Compound	Symmetry	Method	Computed band gap [eV]
NaCuMnSe2	P4/nmm, #129	r2SCAN	0.00